r2SCAN-D4/SMD//B3LYP-D4 gives the aqueous reaction CH3C(O)OOH + SiF3(CH3) → CH3COOH + SiF3(OCH3) (undissociated molecules at 1 mol/L in pure water, no explicit solvent) (remark: checked against only a few measurements) a reaction free energy at 25 °C of -297.5 kJ/mol. LC-ωPBE-D3(BJ)/SMD//B3LYP-D4 gives the aqueous reaction with reactants CH3C(O)OOH and Si(OH)(CH3)(SiH3)2 and products CH3COOH and Si(OH)(CH3)(SiH3)(OSiH3) (non-ionized species at 1 mol·L⁻¹ in pure water, solvent not modeled explicitly) (remark: checked against only a few measurements) a reaction free energy at 25 °C of -527.8 kJ/mol. ωB97M-V/SMD//B3LYP-D4 gives the aqueous reaction with reactants H2O2 and SiHF(OH)2 and products H2O and SiF(OH)3 (non-ionized species at 1 mol·L⁻¹ in pure water, solvent not modeled explicitly) (remark: checked against only a few measurements) a reaction free energy at 25 °C of -444.2 kJ/mol and an electronic reaction energy ΔE of -461.1 kJ/mol. ωB97M-V/C-PCM//B3LYP-D4 gives the aqueous reaction H2O + Ga(OH)2(PH2)(H2O) → PH3 + Ga(OH)3(H2O) (undissociated molecules at 1 mol/L in pure water, no explicit solvent) (remark: checked against only a few measurements) a reaction free energy at 25 °C of -21.0 kJ/mol. ωB97M-V/C-PCM//B3LYP-D4 predicts that H2O + Ti(OH)2(OOH)(NHTi(OH)3) → Ti(OH)3(OOH) + Ti(OH)3(NH2) (in water) (non-ionized species at 1 mol·L⁻¹ in pure water, solvent not modeled explicitly) (remark: checked against only a few measurements) has a reaction free energy at 25 °C of -49.7 kJ/mol. LC-ωPBE-D3(BJ)/SMD//B3LYP-D4 gives the aqueous reaction HF + Si(OH)3(OSi(OH)2(OSi(OH)3)) → Si(OH)4 + Si(OH)3(OSiF(OH)2) (undissociated molecules at 1 mol/L in pure water, no explicit solvent) (remark: checked against only a few measurements; the continuum hydrates HF too weakly) a reaction free energy at 25 °C of -26.1 kJ/mol. DLPNO-CCSD(T)/CBS//B3LYP-D4 plus ωB97M-V/SMD solvation gives CH3COOH + Si(CH3)3(OSi(OH)3) → Si(CH3)3(OC(O)(CH3)) + Si(OH)4 (aqueous phase) (non-ionized species at 1 mol·L⁻¹ in pure water, solvent not modeled explicitly) (remark: checked against only a few measurements) a reaction free energy at 25 °C of 17.1 kJ/mol. ωB97M-V/C-PCM//B3LYP-D4 gives H3PO4(aq) + InCl2(AsH2)(H2O)(aq) → P(O)(OH)2(OInCl2(H2O))(aq) + AsH3(aq) (non-ionized species at 1 mol·L⁻¹ in pure water, solvent not modeled explicitly) (remark: checked against only a few measurements) a reaction free energy at 25 °C of 9.7 kJ/mol. LC-ωPBE-D3(BJ)/SMD//B3LYP-D4 gives the aqueous reaction HF + [Si(OH)3(OIn(OH)3)]⁻ → Si(OH)4 + [InF(OH)3]⁻ (undissociated molecules at 1 mol/L in pure water, no explicit solvent) (remark: checked against only a few measurements; the continuum hydrates HF too weakly; continuum solvation is poor at so high a charge) a reaction free energy at 25 °C of -30.5 kJ/mol. DLPNO-CCSD(T)/CBS//B3LYP-D4 plus ωB97M-V/SMD solvation gives the aqueous reaction with reactants H2O and Si(OH)2(CH2Cl)(OSiH3) and products SiH3(OH) and Si(OH)3(CH2Cl) (non-ionized species at 1 mol·L⁻¹ in pure water, solvent not modeled explicitly) (remark: checked against only a few measurements) a reaction free energy at 25 °C of 9.9 kJ/mol. ωB97M-V/C-PCM//B3LYP-D4 predicts that the aqueous reaction with reactants HF and Zr(OH)3(NHZrF3) and products ZrF4 and Zr(OH)3(NH2) (non-ionized species at 1 mol·L⁻¹ in pure water, solvent not modeled explicitly) (remark: checked against only a few measurements) has a reaction free energy at 25 °C of -80.8 kJ/mol. PBE0-D3(BJ)/SMD//B3LYP-D4 gives the aqueous reaction with reactants SiHF(SiH3)2 and H2O and products SiF(OH)(SiH3)2 and H2 (non-ionized species at 1 mol·L⁻¹ in pure water, solvent not modeled explicitly) (remark: checked against only a few measurements) a reaction free energy at 25 °C of -67.2 kJ/mol. LC-ωPBE-D3(BJ)/SMD//B3LYP-D4 predicts that the aqueous reaction with reactants H2O and SiCl2(OH)2 and products HCl and SiCl(OH)3 (non-ionized species at 1 mol·L⁻¹ in pure water, solvent not modeled explicitly) (remark: checked against only a few measurements) has a reaction free energy at 25 °C of -15.7 kJ/mol. ωB97M-V/SMD//B3LYP-D4 gives the aqueous reaction with reactants HCl and Si(OH)3(SiH3) and products SiCl(OH)3 and SiH4 (non-ionized species at 1 mol·L⁻¹ in pure water, solvent not modeled explicitly) (remark: checked against only a few measurements) a reaction free energy at 25 °C of -119.9 kJ/mol and an electronic reaction energy ΔE of -117.6 kJ/mol. LC-ωPBE-D3(BJ)/SMD//B3LYP-D4 predicts that the aqueous reaction with reactants H2O and GeF3(SnH3) and products GeF3(OH) and SnH4 (non-ionized species at 1 mol·L⁻¹ in pure water, solvent not modeled explicitly) (remark: checked against only a few measurements) has a reaction free energy at 25 °C of 45.9 kJ/mol. ωB97M-V/SMD//B3LYP-D4 predicts that the aqueous reaction H2SO4 + Si(OH)3(OSiH3) → Si(OH)3(OS(O)2(OH)) + SiH3(OH) (undissociated molecules at 1 mol/L in pure water, no explicit solvent) (remark: checked against only a few measurements) has a reaction free energy at 25 °C of 19.1 kJ/mol and an electronic reaction energy ΔE of 13.9 kJ/mol. PBE0-D3(BJ)/SMD//B3LYP-D4 predicts that the aqueous reaction with reactants Si(OCH3)3(CH2CH2CH3) and H2O and products Si(OH)(OCH3)2(CH2CH2CH3) and CH3OH (non-ionized species at 1 mol·L⁻¹ in pure water, solvent not modeled explicitly) (remark: checked against only a few measurements) has a reaction free energy at 25 °C of -9.7 kJ/mol. ωB97M-V/SMD//B3LYP-D4 predicts that the aqueous reaction HF + H16OSi10 (SMILES O[Si]12[SiH2][SiH]3[SiH2][SiH]([SiH2][SiH]([SiH2]3)[SiH2]1)[SiH2]2) → H17FOSi10 (SMILES O[Si]1(F)[SiH2][SiH]2[SiH2][SiH]([SiH3])[SiH2][SiH]([SiH2]2)[SiH2]1) (non-ionized species at 1 mol·L⁻¹ in pure water, solvent not modeled explicitly) (remark: checked against only a few measurements; the continuum hydrates HF too weakly) has a reaction free energy at 25 °C of -91.9 kJ/mol and an electronic reaction energy ΔE of -122.4 kJ/mol. r2SCAN-D4/SMD//B3LYP-D4 gives the aqueous reaction H3PO4 + Ga(OH)2(OGaF(OH)(H2O))(H2O) → P(O)(OH)2(OGaF(OH)(H2O)) + Ga(OH)3(H2O) (non-ionized species at 1 mol·L⁻¹ in pure water, solvent not modeled explicitly) (remark: checked against only a few measurements) a reaction free energy at 25 °C of 5.2 kJ/mol. PBE0-D3(BJ)/SMD//B3LYP-D4 gives the aqueous reaction with reactants HF and GeF2(GeH3)2 and products GeF3(GeH3) and GeH4 (non-ionized species at 1 mol·L⁻¹ in pure water, solvent not modeled explicitly) (remark: checked against only a few measurements; the continuum hydrates HF too weakly) a reaction free energy at 25 °C of -29.9 kJ/mol. r2SCAN-D4/SMD//B3LYP-D4 gives the aqueous reaction H3PO4 + [Ga(OH)3(NH2)]⁻ → NH3 + [P(O)(OH)2(OGa(OH)3)]⁻ (undissociated molecules at 1 mol/L in pure water, no explicit solvent) (remark: checked against only a few measurements) a reaction free energy at 25 °C of -109.9 kJ/mol. PBE0-D3(BJ)/SMD//B3LYP-D4 predicts that the reaction Si(OH)2(CH3)(OSi(OH)3) + H2O → Si(OH)3(CH3) + Si(OH)4 in aqueous solution (non-ionized species at 1 mol·L⁻¹ in pure water, solvent not modeled explicitly) (remark: checked against only a few measurements) has a reaction free energy at 25 °C of 4.9 kJ/mol. DLPNO-CCSD(T)/CBS//B3LYP-D4 plus ωB97M-V/SMD solvation gives the aqueous reaction with reactants H2O and SiH(OH)(GeH3)(SiH3) and products Si(OH)2(GeH3)(SiH3) and H2 (non-ionized species at 1 mol·L⁻¹ in pure water, solvent not modeled explicitly) (remark: checked against only a few measurements) a reaction free energy at 25 °C of -73.6 kJ/mol. LC-ωPBE-D3(BJ)/SMD//B3LYP-D4 gives the aqueous reaction H2F2O2Si2 (SMILES F[Si]1(F)O[SiH2]O1) + H2O → SiF2(OH)(OSiH2OH) (non-ionized species at 1 mol·L⁻¹ in pure water, solvent not modeled explicitly) (remark: checked against only a few measurements) a reaction free energy at 25 °C of -106.5 kJ/mol.